Computed values

formula & case & method & result \\
\hline
gaseous InMe2(vinyl)⁻ & doublet, anion of: dimethyl(vinyl)indium & ωB97X-D3(BJ) & Hirshfeld charge on the In atom 0.12 e; Hirshfeld charge on each methyl ligand -0.35 e; Hirshfeld charge on the vinyl ligand -0.42 e; Hirshfeld spin population on the In atom 0.74; Hirshfeld spin population on each methyl ligand 0.08; Hirshfeld spin population on the vinyl ligand 0.10 \\
gaseous InOI⁻ & doublet, anion of: iodooxoindium & ωB97X-D3(BJ) & Hirshfeld charge on the In atom 0.09 e; Hirshfeld charge on the O atom -0.62 e; Hirshfeld charge on the I atom -0.47 e; Hirshfeld spin population on the In atom 0.37; Hirshfeld spin population on the O atom 0.51; Hirshfeld spin population on the I atom 0.12 \\
gaseous InH2(PH3) & name: dihydrido(phosphine)indium & ωB97X-D3(BJ) & Hirshfeld charge on the In atom 0.11 e; Hirshfeld charge on each lone H on the central In -0.16 e; Hirshfeld charge on the phosphine ligand 0.21 e; Hirshfeld spin population on the In atom 0.75; Hirshfeld spin population on each lone H on the central In 0.08; Hirshfeld spin population on the phosphine ligand 0.10 \\
gaseous InF3(thf)⁻ & doublet, in loosely held pieces, anion of: trifluoro(tetrahydrofuran)indium & ωB97X-D3(BJ) & Hirshfeld charge on the In atom 0.39 e; least positive Hirshfeld charge on one F atom -0.43 e; most positive Hirshfeld charge on one F atom -0.40 e; Hirshfeld spin population on the In atom 0.78; Hirshfeld spin population on each F atom 0.07 \\
gaseous In(OH)⁺ & doublet, cation of: hydroxoindium & ωB97X-D3(BJ) & Hirshfeld charge on the In atom 1.04 e; Hirshfeld charge on the hydroxo ligand -0.05 e; Hirshfeld spin population on the In atom 0.59; Hirshfeld spin population on the hydroxo ligand 0.41 \\
gaseous InF(OH)2 & name: fluorodihydroxoindium & ωB97X-D3(BJ) & Hirshfeld charge on the In atom 0.87 e; Hirshfeld charge on the F atom -0.38 e; Hirshfeld charge on each hydroxo ligand -0.25 e \\
gaseous InMe2(AsH3) & name: (arsine)dimethylindium & ωB97X-D3(BJ) & Hirshfeld charge on the In atom 0.24 e; Hirshfeld charge on each methyl ligand -0.21 e; Hirshfeld charge on the arsine ligand 0.18 e; Hirshfeld spin population on the In atom 0.70; Hirshfeld spin population on each methyl ligand 0.11; Hirshfeld spin population on the arsine ligand 0.08 \\
gaseous InMe2(CH2tBu)⁻ & doublet, anion of: dimethyl(neopentyl)indium & ωB97X-D3(BJ) & Hirshfeld charge on the In atom 0.10 e; Hirshfeld charge on each methyl ligand -0.35 e; Hirshfeld charge on the neopentyl ligand -0.39 e; Hirshfeld spin population on the In atom 0.74; Hirshfeld spin population on each methyl ligand 0.08; Hirshfeld spin population on the neopentyl ligand 0.09 \\
gaseous InF(OH)⁻ & singlet, anion of: fluoro(hydroxo)indium & ωB97X-D3(BJ) & Hirshfeld charge on the In atom -0.02 e; Hirshfeld charge on the F atom -0.51 e; Hirshfeld charge on the hydroxo ligand -0.47 e \\
gaseous InH3(C2H4)⁺ & doublet, rearranged, cation of: (ethylene)trihydridoindium & ωB97X-D3(BJ) & Hirshfeld charge on the In atom 0.79 e; Hirshfeld spin population on the In atom 0.18 \\
gaseous InHFCl⁻ & doublet, anion of: chlorofluorohydridoindium & ωB97X-D3(BJ) & Hirshfeld charge on the In atom 0.13 e; Hirshfeld charge on the H atom -0.20 e; Hirshfeld charge on the F atom -0.47 e; Hirshfeld charge on the Cl atom -0.47 e; Hirshfeld spin population on the In atom 0.74; Hirshfeld spin population on the H atom 0.14 \\
gaseous InMe2(dmp) & name: (3-dimethylaminopropyl)dimethylindium (DADI) & ωB97X-D3(BJ) & Hirshfeld charge on the In atom 0.47 e; Hirshfeld charge on each methyl ligand -0.23 e; Hirshfeld charge on the 3-dimethylaminopropyl ligand 0.00 e \\